First-principles data

When trigonal HfZrAlN3 (P3m1) is calculated with PET-OMat-S (machine-learned potential), the shear modulus (Hill average) is 141.5 GPa, the Young's modulus (Hill average) is 355.1 GPa, the elastic constant C11 is 427.8 GPa, the elastic constant C12 is 172.3 GPa, the elastic constant C13 is 124.0 GPa and the elastic constant C33 is 473.2 GPa.
When orthorhombic Li2Ta2P3Cl3 (Amm2) is calculated with MACE-MPA-0 (machine-learned potential) (remark: doubtful: it relaxed to a cell whose proportions differ from the given one's by over 8%), the shear modulus (Hill average) is 11.97 GPa and the Young's modulus (Hill average) is 33.31 GPa.
When GdScFe4 (F-43m) is calculated with MACE-MPA-0 (machine-learned potential) (remark: not the ground state), the shear modulus (Hill average) is 42.76 GPa, the Young's modulus (Hill average) is 113.1 GPa, the elastic constant C11 is 156.8 GPa, the elastic constant C12 is 81.04 GPa and the elastic constant C44 is 46.35 GPa.
We ran GFN1-xTB (tight binding) on Ge3C (P-4m2) and found that its shear modulus (Hill average) is 46.61 GPa, its Young's modulus (Hill average) is 120.3 GPa, its elastic constant C11 is 163.2 GPa, its elastic constant C12 is 57.38 GPa, its elastic constant C13 is 66.86 GPa and its elastic constant C33 is 152.0 GPa.
We ran MACE-MPA-0 (machine-learned potential) on TiMoCo6 (P-6m2) and found that its shear modulus (Hill average) is 90.20 GPa, its Young's modulus (Hill average) is 234.7 GPa, its elastic constant C11 is 342.1 GPa, its elastic constant C12 is 139.6 GPa, its elastic constant C13 is 115.0 GPa and its elastic constant C33 is 348.4 GPa.
When monoclinic Sc2In2AlN5 (Cm) is calculated with DFT (PBEsol), the shear modulus (Hill average) is 119.8 GPa, the Young's modulus (Hill average) is 299.5 GPa, the Poisson's ratio (Hill average) is 0.251, the longitudinal speed of sound in a polycrystal is 7.627 km/s and the transverse speed of sound in a polycrystal is 4.399 km/s.
We ran MACE-MPA-0 (machine-learned potential) on Al3NP2 (C222) and found that its shear modulus (Hill average) is 43.21 GPa, its Young's modulus (Hill average) is 114.1 GPa, its Poisson's ratio (Hill average) is 0.321, its Vickers hardness (empirical estimate) is 6.525 GPa, its longitudinal speed of sound in a polycrystal is 7.921 km/s and its transverse speed of sound in a polycrystal is 4.069 km/s.
We ran SevenNet-0 (machine-learned potential) on trigonal MgZnBiI (P3m1) (remark: doubtful: it relaxed to a cell whose proportions differ from the given one's by over 8%) and found that its shear modulus (Hill average) is 6.39 GPa, its Young's modulus (Hill average) is 17.85 GPa, its elastic constant C11 is 29.23 GPa, its elastic constant C12 is 23.78 GPa, its elastic constant C13 is 24.64 GPa and its elastic constant C33 is 70.60 GPa.
When tetragonal ordered Ge0.5Sn0.5S2 (I-4) is calculated with MACE-MPA-0 (machine-learned potential), the shear modulus (Hill average) is 11.04 GPa, the Young's modulus (Hill average) is 27.39 GPa, the elastic constant C11 is 31.50 GPa, the elastic constant C12 is 1.32 GPa, the elastic constant C13 is 17.79 GPa and the elastic constant C33 is 33.98 GPa.
We ran PET-OMat-S (machine-learned potential) on wurtzite AlAs (P63mc) and found that its shear modulus (Hill average) is 40.36 GPa, its Young's modulus (Hill average) is 100.8 GPa, its elastic constant C11 is 126.2 GPa, its elastic constant C12 is 45.31 GPa, its elastic constant C13 is 30.14 GPa and its elastic constant C33 is 139.3 GPa. Measurements on AlAs (F-43m) find a shear modulus of 44 GPa and a Young's modulus of 116 GPa.
When trigonal ordered CdSe0.5Te0.5 (P3m1) is calculated with DFT-LDA, the shear modulus (Hill average) is 14.31 GPa, the Young's modulus (Hill average) is 39.26 GPa, the elastic constant C11 is 71.13 GPa, the elastic constant C12 is 44.19 GPa, the elastic constant C13 is 36.60 GPa and the elastic constant C33 is 82.06 GPa.
We ran MACE-MPA-0 (machine-learned potential) on ZrMoN2 (P-3m1) and found that its shear modulus (Hill average) is 110.1 GPa, its Young's modulus (Hill average) is 291.2 GPa, its elastic constant C11 is 376.3 GPa, its elastic constant C12 is 178.9 GPa, its elastic constant C13 is 224.7 GPa and its elastic constant C33 is 501.3 GPa.